DFT results

r2SCAN + transition-state theory with a kT/h prefactor run on Si dangling bond back-bonded to three O atoms near the interface of SiO2 on the polar (0001) and (000-1) faces of 4H-SiC, 4.6 Å into the amorphous SiO2 from interface 1, the Si face, (0001), of 4H-SiC against SiO2, total charge +1, reaction: Si-H → bare Si + H on a nearby anion (remark: one path at one site in one model; the products have a lower arrangement; the same calculation in HSE06 missed its lab check) finished: base-10 logarithm of the reverse rate constant (s⁻¹) including zero-point energy at 125 °C = 8.6, base-10 logarithm of the reverse rate constant (s⁻¹) including zero-point energy at 400 °C = 10.6
RPBE + transition-state theory with a kT/h prefactor run on SiO2 on strained Si0.75Ge0.25(110), lattice-matched in-plane to Si, Si dangling bond (backed by three Si, a centre of the Pb family) near the interface, 0.9 Å into the Si0.75Ge0.25 from interface 1, total charge 0, reaction: Si• + H2S → Si-SH + H (remark: one path at one site in one model; the bonds that change differ from those named; the released atom ends up bonded, not free; the products have a lower arrangement; not checked against measurements) finished: base-10 logarithm of the reverse rate constant (s⁻¹) including zero-point energy at 125 °C = 9.9, base-10 logarithm of the reverse rate constant (s⁻¹) including zero-point energy at 400 °C = 11.3
HSE06 + transition-state theory with a kT/h prefactor run on regular silicon-silicon bond near the interface of SiO2 with (001) silicon (structural model 2), 1.9 Å into the Si from interface 1, total charge 0, reaction: Si-Si + HF → Si-F + H-Si (remark: one path at one site in one model; an end point may not be fully relaxed; not checked against measurements) finished: base-10 logarithm of the reverse rate constant (s⁻¹) including zero-point energy at 125 °C = -17.3, base-10 logarithm of the reverse rate constant (s⁻¹) including zero-point energy at 400 °C = -4.7
RPBE + transition-state theory with a kT/h prefactor run on As_2O≡Ga• defect near the interface of Al2O3 on cation-ended In0.5Ga0.5As(001), 0.5 Å into the In0.5Ga0.5As from interface 2, the lower cation-terminated (001) face of In0.5Ga0.5As against Al2O3, total charge 0, reaction: among the atoms of Ga-H + H′2, a step that breaks In-H and H-H and forms Ga-H, In-O and H-H (remark: one path at one site in one model; a more direct path may be much lower; not checked against measurements) finished: base-10 logarithm of the reverse rate constant (s⁻¹) including zero-point energy at 125 °C = 5.5, base-10 logarithm of the reverse rate constant (s⁻¹) including zero-point energy at 400 °C = 8.8
r2SCAN + transition-state theory with a kT/h prefactor run on Si dangling-bond defect of the Si_2O≡Si type near the interface of HfSiO4 on Si(001), 0.7 Å into the Si from interface 1, the upper (001) face of Si against HfSiO4, total charge 0, reaction: Si• + H2O → Si-OH + H (remark: one path at one site in one model; the released atom ends up bonded, not free; more than one step, with one saddle converged; not checked against measurements) finished: base-10 logarithm of the reverse rate constant (s⁻¹) including zero-point energy at 125 °C = 1.1, base-10 logarithm of the reverse rate constant (s⁻¹) including zero-point energy at 400 °C = 6.2
RPBE + transition-state theory with a kT/h prefactor run on Ge dangling bond with mixed back-bonding (two Si, one Ge) near SiO2-covered relaxed Si0.5Ge0.5(001), 0.9 Å into the Si0.5Ge0.5 from interface 1, total charge 0, reaction: Ge-H → bare Ge + H in a nearby bond (remark: one path at one site in one model; the products have a lower arrangement; the same calculation in HSE06 missed its lab check) finished: base-10 logarithm of the reverse rate constant (s⁻¹) including zero-point energy at 125 °C = 10.3, base-10 logarithm of the reverse rate constant (s⁻¹) including zero-point energy at 400 °C = 11.6
HSE06 + transition-state theory with a kT/h prefactor run on normal Si-O bond in the near-interface region of SiO2 on the polar faces of Al0.25Ga0.75N, 1.4 Å into the amorphous SiO2 from interface 2, the N face, (000-1), of Al0.25Ga0.75N against SiO2, total charge 0, reaction: Si-O + H2 → Si-H + H-O (remark: one path at one site in one model; the bonds that change differ from those named; the products have a lower arrangement; not checked against measurements) finished: base-10 logarithm of the reverse rate constant (s⁻¹) including zero-point energy at 125 °C = -1.5, base-10 logarithm of the reverse rate constant (s⁻¹) including zero-point energy at 400 °C = 4.6
HSE06 + transition-state theory with a kT/h prefactor run on Ge dangling bond with mixed back-bonding (two Si, one Ge) near SiO2-covered relaxed Si0.25Ge0.75(001), 0.9 Å into the Si0.25Ge0.75 from interface 1, total charge 0, reaction: Ge• + HF → Ge-F + H (remark: one path at one site in one model; the released atom ends up bonded, not free; an end point may not be fully relaxed; the products have a lower arrangement; not checked against measurements) finished: base-10 logarithm of the reverse rate constant (s⁻¹) including zero-point energy at 125 °C = 2.5, base-10 logarithm of the reverse rate constant (s⁻¹) including zero-point energy at 400 °C = 7.0